Calculated properties

| Formula | Space group | System | Theory | Remark | E$_{surf}$ [J/m^2] |
|---|---|---|---|---|---|
| TiGe2O6 | C2 | (001) surface, 11.7 Å film | optB88-vdW | doubtful: it includes the strain energy of another functional's geometry | 0.81 |
| tin disulfide | I$\bar{4}$2d | (110) facet, 11.7 Å thick layer | MS2 | doubtful: it includes the strain energy of another functional's geometry | 0.60 |
| In$_3$NAs$_2$ | Imm2 | (100) facet, 6.0 Å thick layer | PBEsol | - | 0.65 |
| L10 NiFe | - | (101) facet, 8.2 Å thick layer | r2SCAN+rVV10 | doubtful: it includes the strain energy of another functional's geometry | 2.65 |
| nickel trialuminide | C2/m | (010) facet, 6.9 Å thick layer | PET-OMat-S (machine-learned potential) | - | 1.12 |
| Pb$_2$Sn$_4$Se$_3$Te$_3$ | P2/m | (110) facet, 7.6 Å thick layer | SevenNet-0 (machine-learned potential) | - | 0.21 |
| Co$_3$Si | P6$_3$/mmc | (0001) facet, 7.8 Å thick layer | PBEsol | - | 2.58 |
| TiWAl$_6$ | C2/m | (010) facet, 5.7 Å thick layer | EAM (force field) | - | 1.05 |
| ZrVC$_2$ | R$\bar{3}$m | (11$\bar{2}$0) facet, 6.2 Å thick layer | LDA | doubtful: it includes the strain energy of another functional's geometry | 3.19 |
| β-Ge3N4 | P63/m | (0001) surface, 4.7 Å film | PET-OMat-S+D3(BJ) (machine-learned potential) | - | 2.28 |
| thortveitite (Sc2Si2O7) | C2/m | (110) surface, 5.1 Å film | LDA | doubtful: it includes the strain energy of another functional's geometry | 1.27 |
| VMoGe$_4$ | P2$_1$/m | (100) facet, 6.3 Å thick layer | PBE | doubtful: it includes the strain energy of another functional's geometry | 1.64 |
| VCrPt$_4$ | C2/m | (100) facet, 4.2 Å thick layer | MACE-MPA-0 (machine-learned potential) | not the ground state | 1.91 |
| B19 Mg$_{0.5}$Cd$_{0.5}$ | - | (110) facet, 4.1 Å thick layer | r²SCAN | doubtful: it includes the strain energy of another functional's geometry | 0.80 |
| C14 YOs2 | P63/mmc | (10-10) surface, 9.1 Å film | PBEsol | - | 2.37 |
| tsumgallite (HGaO$_2$) | - | (010) facet, 7.4 Å thick layer | PBE | doubtful: it includes the strain energy of another functional's geometry | 1.18 |